DFT results

r2SCAN+U shifted to the HSE06 gap gives ZnMn(CO3)2 (R-3) an ordinary-ray index of refraction at a wavelength of 589 nm of 1.85 and an index of refraction along c at a wavelength of 589 nm of 1.63.

r2SCAN+rVV10 shifted to the HSE06 gap predicts that Ba2LaGaS5 (barium lanthanum gallium sulfide) (P-1) has a refractive index (589 nm, 38° from c) of 2.33, a 589 nm refractive index along an indicatrix axis inclined at 24° to a of 2.33 and a refractive index along the b axis at 589 nm of 2.38.

r2SCAN shifted to the HSE06 gap gives RbMgRhF6 (Imma) a refractive index for 589 nm light polarised parallel to the a-axis of 1.61, a refractive index along the b axis at 589 nm of 1.54 and an index of refraction along c at a wavelength of 589 nm of 1.52.

r2SCAN shifted to the HSE06 gap gives K3TeF7 (Cm) a 589 nm index of refraction with vibration direction approximately normal to (100) of 1.52, a refractive index along the b axis at 589 nm of 1.53 and a refractive index (589 nm, 3° from c) of 1.53.

r2SCAN shifted to the HSE06 gap predicts that K4Ti2(O2)2F8·H2O (C2/c) has a refractive index (589 nm, 43° from c) of 1.50, a refractive index along the b axis at 589 nm of 1.55 and a 589 nm refractive index along an indicatrix axis inclined at 13° to a of 1.60.

r2SCAN shifted to the HSE06 gap predicts that Li3InRh2O6 (C2/m) has a refractive index n for 589 nm light polarised normal to (001) of 2.13, a refractive index for 589 nm light polarised parallel to the a-axis of 2.32 and a refractive index along the b axis at 589 nm of 2.36.

r2SCAN+U shifted to the HSE06 gap predicts that Ca2TaWO6 (calcium tantalum tungsten oxide) (R3) has an ordinary-ray index of refraction at a wavelength of 589 nm of 2.79 and an index of refraction along c at a wavelength of 589 nm of 2.70.

r2SCAN shifted to the HSE06 gap predicts that Sr3EuZr4O12 (strontium europium zirconium oxide) (Pm) has a refractive index along the b axis at 589 nm of 2.29, a 589 nm refractive index along an indicatrix axis inclined at 10° to a of 2.29 and a refractive index (589 nm, 10° from c) of 2.35.

r2SCAN+rVV10 shifted to the HSE06 gap predicts that NpS2Cl2 (C2/m) has a refractive index (589 nm, 20° from c) of 2.34, a principal refractive index at 589 nm (42° from b) of 2.53 and a principal refractive index at 589 nm (53° from b) of 2.91.

r2SCAN shifted to the HSE06 gap gives Ca10Al3Ti4Ta3Si10O50 (P-1) a 589 nm refractive index along an indicatrix axis inclined at 41° to a of 1.84, a refractive index (589 nm, 42° from c) of 1.86 and a principal refractive index at 589 nm (7° from b) of 1.96.

r2SCAN+rVV10 shifted to the HSE06 gap gives KAgTe (potassium silver telluride) (P6_3/mmc) an ordinary-ray index of refraction at a wavelength of 589 nm of 3.25 and an index of refraction along c at a wavelength of 589 nm of 2.26.

r2SCAN+U+rVV10 shifted to the HSE06 gap gives RbNaCoBr4 (rubidium sodium cobalt bromide) (P2_1/m) a refractive index along the b axis at 589 nm of 1.75, a refractive index (589 nm, 28° from c) of 1.76 and a 589 nm refractive index along an indicatrix axis inclined at 46° to a of 1.76.

r2SCAN shifted to the HSE06 gap predicts that Na2PdS8O26 (P2_1/c) has a refractive index (589 nm, 32° from c) of 1.57, a refractive index along the b axis at 589 nm of 1.63 and a 589 nm refractive index along an indicatrix axis inclined at 43° to a of 1.64.

r2SCAN+rVV10 shifted to the HSE06 gap predicts that CaSnI (R-3m) has an ordinary-ray index of refraction at a wavelength of 589 nm of 4.20 and an index of refraction along c at a wavelength of 589 nm of 3.13.

r2SCAN+U shifted to the HSE06 gap predicts that MoO(PO4) (P-1) has a refractive index (589 nm, 6° from c) of 1.97, a 589 nm refractive index along an indicatrix axis inclined at 25° to a of 2.01 and a principal refractive index at 589 nm (52° from b) of 2.15.

r2SCAN+rVV10 shifted to the HSE06 gap gives K2Pb2Te2S (C2/m) a refractive index (589 nm, 19° from c) of 3.03, a 589 nm refractive index along an indicatrix axis inclined at 46° to a of 4.10 and a refractive index along the b axis at 589 nm of 4.24.